Computed values

Ir$_2$NiCuAl$_8$ (space group C222) by PBE → volume 15.3 Å^3/atom